DFT results

According to r²SCAN, Heusler InNi₂Mg has a density of states within about 0.2 eV of the Fermi level of 0.576 states/eV per atom and a mean Fermi velocity of 5.900 10⁵ m/s.